Simulation summary

DFT-LDA predicts that the (010) surface plane of AlBN2 (space group Cm, #8) (film thickness 6.8 Å) has an ionization potential of 4.85 eV.

GGA-PBEsol gives the (0001) surface plane of α-quartz SiO2 (film thickness 9.2 Å) an ionization potential of 8.39 eV. As measured, SiO2 (amorphous) has an ionisation energy of 9.4 eV.

GGA-PBE predicts that the (11-20) surface of In2GaAs3 (space group P3m1) (6.4 Å film) has an ionization potential of 4.96 eV.

GGA-PBEsol predicts that the (001) surface of BaSeS3 (space group P21/m) (20.4 Å film) has an ionization potential of 4.91 eV.

r²SCAN gives the (100) surface plane of θ-Al2O3 (film thickness 17.4 Å) an ionization potential of 7.12 eV.

GGA-PBEsol gives the (0001) surface plane of phenacite-type Ge3N4 (film thickness 4.6 Å) an ionization potential of 6.14 eV.

PBEsol+D3(BJ) gives a two-dimensional structure of Ge2CO2 (space group I-4m2, #119) (1-layer-thick film) an ionization potential of 7.48 eV.

HSE03 gives the (110) surface plane of CoSbO4 (space group Imma, #74) (film thickness 4.2 Å) an ionization potential of 7.27 eV.

PBE+D3 gives the (110) surface plane of SnGeO4 (space group I41md, #109) (film thickness 4.7 Å) an ionization potential of 8.27 eV.

r²SCAN gives the (010) surface plane of SnS (space group Pnma, #62) (film thickness 8.0 Å) an ionization potential of 5.30 eV. Experimentally, SnS (Pnma) has an ionisation energy of 4.71 eV (single crystal, 300 K, XPS).

PW91 predicts that the (11-20) surface plane of AlGaP2 (space group P3m1, #156) (film thickness 5.8 Å) has an ionization potential of 5.69 eV.

SCAN predicts that the (100) surface of TiO2(B) (space group C2/m) (17.5 Å film) has an ionization potential of 7.84 eV. In the lab, TiO2 (phase not stated) shows an ionisation energy of 7.3 eV.